First-principles data

Be2Mg2Se3Te in No. 160 was studied in r²SCAN, where its lowest optical phonon at the zone centre (negative if imaginary) equals 29.18 cm⁻¹, its mean electronic relative permittivity equals 5.238 and its long-wavelength refractive index (mean over directions) equals 2.289.
Within GGA-PBEsol, BiInS3 in No. 11 (biaxially strained by -0.8% in the (010) plane) is found to have a lowest optical phonon at the zone centre (negative if imaginary) of 39.43 cm⁻¹, a mean electronic relative permittivity of 10.36 and a long-wavelength refractive index (mean over directions) of 3.218.
Within GGA-PBEsol, SrAgIn in No. 44 (biaxially strained by -2.25% in the (001) plane) is found to have a lowest optical phonon at the zone centre (negative if imaginary) of 63.22 cm⁻¹.
BaRuAs in No. 129 ((001) plane strained biaxially by +2%, remaining dimensions unchanged) was studied in r²SCAN, where its lowest optical phonon at the zone centre (negative if imaginary) equals 61.17 cm⁻¹.
In2S3 in No. 166 was studied in DFT-LDA, where its lowest optical phonon at the zone centre (negative if imaginary) equals -83.14 cm⁻¹.
cubic antiperovskite Ca3SnO (-1.5% strain applied along the [111] axis) was studied in r²SCAN (remark: doubtful), where its lowest optical phonon at the zone centre (negative if imaginary) equals 96.57 cm⁻¹.
Within r²SCAN, FrK3Br4 in No. 65 (lattice parameters set to FrK3Cl4 values) is found to have a lowest optical phonon at the zone centre (negative if imaginary) of 22.24 cm⁻¹.
Within SevenNet-0+D3(BJ) (machine-learned potential), Th3Se3H3IBr2 in No. 8 is found to have a lowest optical phonon at the zone centre (negative if imaginary) of 36.72 cm⁻¹.